According to PET-OMat-S (machine-learned potential), BaLa in P6̄m2 has an elastic constant C44 of 6.22 GPa, a Poisson's ratio (Hill average) of 0.326, a longitudinal speed of sound in a polycrystal of 2.190 km/s, a transverse speed of sound in a polycrystal of 1.112 km/s and an elastic Debye temperature of 102.7 K.
At the PET-MAD-S 1.6 (machine-learned potential) level, HfTaCu in I4mm shows an elastic constant C44 of 72.85 GPa, a Poisson's ratio (Hill average) of 0.393, a longitudinal speed of sound in a polycrystal of 3.716 km/s, a transverse speed of sound in a polycrystal of 1.563 km/s and an elastic Debye temperature of 203.4 K.
At the DFT-LDA level, LiIrTe₂ in P3̄m1 shows an elastic constant C44 of 42.11 GPa, a Poisson's ratio (Hill average) of 0.225, a longitudinal speed of sound in a polycrystal of 3.538 km/s, a transverse speed of sound in a polycrystal of 2.107 km/s and an elastic Debye temperature of 254.5 K.
At the SevenNet-l3i5 (machine-learned potential) level, Pd₅Pb₇ in I4mm shows an elastic constant C44 of 9.72 GPa, a Poisson's ratio (Hill average) of 0.416, a longitudinal speed of sound in a polycrystal of 2.824 km/s, a transverse speed of sound in a polycrystal of 1.073 km/s and an elastic Debye temperature of 125.8 K.